Computed values

With DFT-r2SCAN, we obtain for InSb8Si24 in #164 a mean surface energy of the equilibrium shape of 0.18 J/m², a share of the equilibrium shape on its main form of face of 82 %, a flatness of the equilibrium shape of 8.71, an elongation of the equilibrium shape of 1 and a sphericity of the equilibrium shape of 0.47. Calculations on La2O10Rb2Ti3 in #14 with DFT-r2SCAN yield a mean surface energy of the equilibrium shape of 0.33 J/m², a share of the equilibrium shape on its main form of face of 78 %, a flatness of the equilibrium shape of 6.11, an elongation of the equilibrium shape of 1.01, a sphericity of the equilibrium shape of 0.55 and a formation energy of a 5 nm particle of -3.247 eV per atom. Calculations on CaCuSb in #129 with r2SCAN+rVV10 yield a mean surface energy of the equilibrium shape of 0.74 J/m², a flatness of the equilibrium shape of 1.38, an elongation of the equilibrium shape of 1, a sphericity of the equilibrium shape of 0.90 and a formation energy of a 5 nm particle of -0.595 eV per atom. With r2SCAN+rVV10, we obtain for Rb3SbTe4 in #217 (remark: with most of the surface rearranged) a mean surface energy of the equilibrium shape of 0.28 J/m², a flatness of the equilibrium shape of 1, an elongation of the equilibrium shape of 1, a sphericity of the equilibrium shape of 0.94 and a formation energy of a 5 nm particle of -0.722 eV per atom. With DFT-r2SCAN, we obtain for C2HfPa in #166 a mean surface energy of the equilibrium shape of 1.52 J/m², a flatness of the equilibrium shape of 1, an elongation of the equilibrium shape of 1.01 and a formation energy of a 5 nm particle of -0.577 eV per atom. With r2SCAN+rVV10, we obtain for CsSn3Se6 in P-31m a mean surface energy of the equilibrium shape of 0.28 J/m², a flatness of the equilibrium shape of 1.43, an elongation of the equilibrium shape of 1, a sphericity of the equilibrium shape of 0.92 and a formation energy of a 5 nm particle of -0.556 eV per atom. With r2SCAN+U+rVV10, we obtain for FeGaO3 in R-3 (face: (3 -1 4)) a mean surface energy of the equilibrium shape of 1.66 J/m², a share of the equilibrium shape on its main form of face of 29 %, a flatness of the equilibrium shape of 1.11, an elongation of the equilibrium shape of 1, a sphericity of the equilibrium shape of 0.95 and a formation energy of a 5 nm particle of -1.786 eV per atom. With r2SCAN+rVV10, we obtain for CsMo3RbSb3Se3Tc3 in #11 a mean surface energy of the equilibrium shape of 0.36 J/m², a share of the equilibrium shape on its main form of face of 31 %, a flatness of the equilibrium shape of 1.06, an elongation of the equilibrium shape of 3.75 and a formation energy of a 5 nm particle of -0.407 eV per atom. Calculations on La2NaTh3 in #164 (face: (0 0 1)) with DFT-r2SCAN yield a mean surface energy of the equilibrium shape of 0.64 J/m², a share of the equilibrium shape on its main form of face of 46 %, a flatness of the equilibrium shape of 2.03, an elongation of the equilibrium shape of 1, a sphericity of the equilibrium shape of 0.83 and a formation energy of a 5 nm particle of 0.230 eV per atom. With DFT-r2SCAN, we obtain for CKNb2S2 in #164 a mean surface energy of the equilibrium shape of 0.57 J/m², a share of the equilibrium shape on its main form of face of 75 %, a flatness of the equilibrium shape of 1.18, an elongation of the equilibrium shape of 1, a sphericity of the equilibrium shape of 0.86 and a formation energy of a 5 nm particle of -1.031 eV per atom. Calculations on Ge4Hf3SbTe in #63 with DFT-r2SCAN yield a mean surface energy of the equilibrium shape of 0.75 J/m², a share of the equilibrium shape on its main form of face of 54 %, a flatness of the equilibrium shape of 2.55, an elongation of the equilibrium shape of 1.07, a sphericity of the equilibrium shape of 0.79 and a formation energy of a 5 nm particle of -0.425 eV per atom. Calculations on CuEuSb in #194 with r2SCAN+rVV10 yield a mean surface energy of the equilibrium shape of 1.02 J/m², a share of the equilibrium shape on its main form of face of 51 %, a flatness of the equilibrium shape of 1.07, an elongation of the equilibrium shape of 1, a sphericity of the equilibrium shape of 0.95 and a formation energy of a 5 nm particle of -0.650 eV per atom. Calculations on Bi2O15Zr6 in #2 with DFT-PBEsol yield a mean surface energy of the equilibrium shape of 0.46 J/m², a share of the equilibrium shape on its main form of face of 69 %, a flatness of the equilibrium shape of 4.24, an elongation of the equilibrium shape of 1.12, a sphericity of the equilibrium shape of 0.62 and a formation energy of a 5 nm particle of -2.932 eV per atom. Calculations on NdSbTe in #129 with r2SCAN+rVV10 yield a mean surface energy of the equilibrium shape of 0.65 J/m², a share of the equilibrium shape on its main form of face of 50 %, a flatness of the equilibrium shape of 1.43, an elongation of the equilibrium shape of 1, a sphericity of the equilibrium shape of 0.89 and a formation energy of a 5 nm particle of -1.243 eV per atom. With r2SCAN+rVV10, we obtain for B4BaCs2In4N4 in #187 a mean surface energy of the equilibrium shape of 0.27 J/m², a share of the equilibrium shape on its main form of face of 83 %, a flatness of the equilibrium shape of 9.43, an elongation of the equilibrium shape of 1 and a sphericity of the equilibrium shape of 0.46. With r2SCAN+rVV10, we obtain for Ta8InTe in P4/nmm a mean surface energy of the equilibrium shape of 0.65 J/m², a share of the equilibrium shape on its main form of face of 79 %, a flatness of the equilibrium shape of 6.65, an elongation of the equilibrium shape of 1, a sphericity of the equilibrium shape of 0.53 and a formation energy of a 5 nm particle of 0.137 eV per atom. Calculations on BaGe in I41/amd with r2SCAN+rVV10 yield a mean surface energy of the equilibrium shape of 0.47 J/m², a share of the equilibrium shape on its main form of face of 46 %, a flatness of the equilibrium shape of 1.47, an elongation of the equilibrium shape of 1, a sphericity of the equilibrium shape of 0.88 and a formation energy of a 5 nm particle of -0.556 eV per atom. With DFT-PBEsol, we obtain for N4O3Si3Y2 melilite a mean surface energy of the equilibrium shape of 1.73 J/m², a flatness of the equilibrium shape of 1.28, an elongation of the equilibrium shape of 1, a sphericity of the equilibrium shape of 0.93 and a formation energy of a 5 nm particle of -2.030 eV per atom. With r2SCAN+rVV10, we obtain for CsSb2V2 in #12 a mean surface energy of the equilibrium shape of 0.23 J/m², a share of the equilibrium shape on its main form of face of 70 %, a flatness of the equilibrium shape of 3.88, an elongation of the equilibrium shape of 1.31, a sphericity of the equilibrium shape of 0.62 and a formation energy of a 5 nm particle of -0.255 eV per atom. With DFT-r2SCAN, we obtain for TaZr2 in #164 a mean surface energy of the equilibrium shape of 1.68 J/m², a share of the equilibrium shape on its main form of face of 33 %, a flatness of the equilibrium shape of 1.14, an elongation of the equilibrium shape of 1, a sphericity of the equilibrium shape of 0.97 and a formation energy of a 5 nm particle of 0.458 eV per atom. With r2SCAN+rVV10, we obtain for CsIn5Ni3 in #191 a mean surface energy of the equilibrium shape of 0.64 J/m², a share of the equilibrium shape on its main form of face of 49 %, a flatness of the equilibrium shape of 2.42, an elongation of the equilibrium shape of 1, a sphericity of the equilibrium shape of 0.81 and a formation energy of a 5 nm particle of -0.050 eV per atom. Calculations on CLu3 in #164 with r2SCAN+D4 yield a mean surface energy of the equilibrium shape of 1.26 J/m², a share of the equilibrium shape on its main form of face of 32 %, a flatness of the equilibrium shape of 1.19, an elongation of the equilibrium shape of 1 and a formation energy of a 5 nm particle of -0.105 eV per atom. With r2SCAN+rVV10, we obtain for BaHgZn3Te5 in P213 a mean surface energy of the equilibrium shape of 0.41 J/m², a flatness of the equilibrium shape of 1, an elongation of the equilibrium shape of 1, a sphericity of the equilibrium shape of 0.97 and a formation energy of a 5 nm particle of -0.615 eV per atom. Calculations on NaLi2Sc6W9Mo4 in P4/mmm with DFT-r2SCAN yield a mean surface energy of the equilibrium shape of 0.67 J/m², a share of the equilibrium shape on its main form of face of 79 %, a flatness of the equilibrium shape of 7.02, an elongation of the equilibrium shape of 1, a sphericity of the equilibrium shape of 0.52 and a formation energy of a 5 nm particle of 0.231 eV per atom. Calculations on rocksalt tantalum carbide (face: (1 1 1)) with DFT-r2SCAN yield a mean surface energy of the equilibrium shape of 1.68 J/m², a share of the equilibrium shape on its main form of face of 100 %, a flatness of the equilibrium shape of 1, an elongation of the equilibrium shape of 1, a sphericity of the equilibrium shape of 0.81 and a formation energy of a 5 nm particle of -0.507 eV per atom. Experimentally, TaC (phase not stated) has a mean surface energy of 1.29 J/m² (1373 K). With DFT-r2SCAN, we obtain for RbSrAuTe in P4/mmm (face: (0 0 1)) a mean surface energy of the equilibrium shape of 0.20 J/m², a share of the equilibrium shape on its main form of face of 57 %, a flatness of the equilibrium shape of 1.52, an elongation of the equilibrium shape of 1, a formation energy of a 5 nm particle of -0.994 eV per atom and a share of the equilibrium shape on {001} of 43 %. With DFT-r2SCAN, we obtain for Co4Ga6K in #65 a mean surface energy of the equilibrium shape of 0.62 J/m², a share of the equilibrium shape on its main form of face of 49 %, a flatness of the equilibrium shape of 2.49, an elongation of the equilibrium shape of 1.04, a sphericity of the equilibrium shape of 0.81 and a formation energy of a 5 nm particle of 0.045 eV per atom. Calculations on AgAsSe2 in P-1 with DFT-PBEsol yield a mean surface energy of the equilibrium shape of 0.18 J/m², a share of the equilibrium shape on its main form of face of 33 %, a flatness of the equilibrium shape of 1.57, an elongation of the equilibrium shape of 1.32, a sphericity of the equilibrium shape of 0.83 and a formation energy of a 5 nm particle of -0.021 eV per atom. With DFT-r2SCAN, we obtain for B7Cd3Ti4Zn in #164 a mean surface energy of the equilibrium shape of 0.64 J/m², a share of the equilibrium shape on its main form of face of 82 %, a flatness of the equilibrium shape of 9.05, an elongation of the equilibrium shape of 1 and a sphericity of the equilibrium shape of 0.47. With DFT-r2SCAN, we obtain for SeSi3Ti2 in #63 a mean surface energy of the equilibrium shape of 0.43 J/m², a share of the equilibrium shape on its main form of face of 80 %, a flatness of the equilibrium shape of 7.49, an elongation of the equilibrium shape of 1.15, a sphericity of the equilibrium shape of 0.49 and a formation energy of a 5 nm particle of -0.639 eV per atom. With DFT-r2SCAN, we obtain for titanium nitride (TiN) a mean surface energy of the equilibrium shape of 1.52 J/m², a flatness of the equilibrium shape of 1, an elongation of the equilibrium shape of 1 and a formation energy of a 5 nm particle of -1.809 eV per atom. Calculations on CsN21O6Ti24 in #162 (face: (2 -1 6)) with DFT-r2SCAN yield a mean surface energy of the equilibrium shape of 0.63 J/m², a share of the equilibrium shape on its main form of face of 65 %, a flatness of the equilibrium shape of 4.22, an elongation of the equilibrium shape of 1, a sphericity of the equilibrium shape of 0.62 and a formation energy of a 5 nm particle of -2.081 eV per atom.